DFT results

r2SCAN+rVV10 predicts that rhombohedral Nb3TiO6 in #148 (remark: no self-trapped carrier was found) has an electron self-trapping energy of 0.00 eV.
r2SCAN gives LaAl3 in Pm-3m a density of 4.17 g/cm³, an energy above competing phases of 187 meV/atom, a cohesive energy of 3.97 eV/atom and a states at Fermi level of 0.37 per eV per atom. Experiment gives LaAl3 (P63/mmc) a density of 4.12 g/cm³ (X-ray density).
r2SCAN predicts that monoclinic TlCsO in #12 has a density of 6.83 g/cm³, an energy above competing phases of -92 meV/atom and a cohesive energy of 2.94 eV/atom.
HSEsol gives rhombohedral NaSr3Be3B3O9F4 in #160 a calculated least direct gap of 6.77 eV, a density of 3.60 g/cm³ and an energy above competing phases of 57 meV/atom.